Calculations on Cs2CuF4 (Cmce) with DFT-PBE yield a density of 4.55 g/cc, an energy above the convex hull of competing phases of -35 meV/atom and a cohesive energy E_c of 3.64 eV/atom.
With DFT (r2SCAN), we obtain for hexagonal KAgBi intermetallic (P-6m2, no. 187) a density of 6.74 g/cc, an energy above the convex hull of competing phases of 113 meV/atom, a cohesive energy E_c of 2.21 eV/atom and a N(E_F) of 0.27 per eV per atom.